Calculated properties

According to r²SCAN, Sc4FeIr3 (space group I4/mmm) has a resistivity × MFP, worst axis of 27.0 ×10⁻¹⁶ Ω m².
At the r2SCAN+U level, CaTiVO5 (space group C2/c) shows a ΔE_hull of 62 meV atom⁻¹ and a density ρ of 3.69 g/cc.
According to r2SCAN shifted to the HSE06 gap+SOC, BiF3 (space group P63/mmc) has a static refractive index n(0) of 1.93, an electronic part of the relative permittivity (εel) of 3.74, a refractive index n (λ = 589 nm) of 1.98, a birefringence in the long-wavelength limit of 0.038, a 589 nm birefringence of 0.044 and an Abbe number of 31. Experimentally, BiF3 (phase not stated) has a refractive index of 1.74 (at 589 nm).
According to r²SCAN, Sr8AlRh3O16 (space group I-42m) has a Vzz(Al) of -1.89 ×10²¹ V/m², a quadrupole asymmetry parameter for aluminum of 0.34, a magnitude of the Al quadrupole coupling constant of 6.70 MHz and a highest ν_NQR(Al) of 1.97 MHz.
According to r2SCAN+rVV10, CaGeTe2 (space group Pm) has an average volume of calcium atoms by Bader partitioning of 14.5 Å³, an average volume of germanium atoms by Bader partitioning of 22.9 Å³ and an average volume of tellurium atoms by Bader partitioning of 42.3 Å³.
According to r²SCAN, RbCuNb3Cl9 (space group P-1) has an electron effective mass m* of 21.00 m0.
According to r²SCAN, Sc2V2Ge2C (space group I4/mmm) has a shear elastic modulus of 82.6 GPa, an E-modulus of 202 GPa, a Poisson ratio of 0.22, a density ρ of 5.24 g/cc, a bulk modulus of elasticity of 121 GPa and a universal anisotropy of 0.45.
At the r2SCAN+rVV10 level, Tl6MnTaS8 (space group P-43m) shows a spontaneous magnetization of 0.054 T.